Computed values

In the lab, bulk CoTi (Pm-3m) shows a band gap of 0 eV (a metal, no gap). According to PBEsol, a (110)-oriented surface of B2 CoTi [Pm-3m, #221] (12.7 Å slab) has a calculated band gap of 0.00 eV.
Measurements on bulk In0.5Ga0.5P (phase not stated) find a band gap of 1.8 eV. According to PBE, a (11-20)-oriented surface of ordered In0.5Ga0.5P [R-3m, #166] (3.8 Å slab) has a calculated band gap of 0.00 eV.